{"compound": "amorphous oxide with a metal composition of In:Ga:Zn = 2:1:1", "system": "In atom (bonded to 5 O; 3.45 Å from the defect) at an O vacancy holding two H (charge 0; as two H on metals; the missing O was bonded to 3 In; nearest metals In at 1.9 Å, In at 2.1 Å, In at 2.3 Å, In at 3.1 Å and Ga at 3.4 Å)", "method": "HSE06 on r²SCAN geometries", "remark": "such values missed their lab check, which had only other elements; a learned potential made the glass", "quadrupole coupling constant C_Q of ¹¹⁵In [MHz]": -218}
{"compound": "amorphous In-Ga-Zn oxide (In:Ga:Zn = 10:1:1)", "system": "In atom (bonded to 6 O; 3.89 Å from the defect) at interstitial H (charge -1; as a hydroxyl; nearest metals Ga at 2.7 Å, Zn at 2.7 Å, In at 2.8 Å, In at 3.0 Å and In at 3.2 Å)", "method": "r2SCAN", "remark": "such values missed their lab check, which had only other elements; a learned potential made the glass; it may ionize in a larger cell; metals trap two of the electrons, and in HSE06 such forms are almost never as stable as charge +1; includes a lasting rearrangement of the glass", "quadrupole coupling constant C_Q of ¹¹⁵In [MHz]": -247, "quadrupolar asymmetry parameter η_Q": 0.48}